Compound & Symmetry & Theory & Remark & ΔE$_f$ [eV atom⁻¹] & experiment \\
\hline
I2 Pb1 & P3m1 & PET-OMat-S (machine-learned potential) & doubtful: it includes the strain energy of another functional's geometry & -0.79 & I2 Pb1 (CdI2 type, P-3m1): formation enthalpy -41.85 kcal/mol, or -0.6049 eV/atom (298 K) \\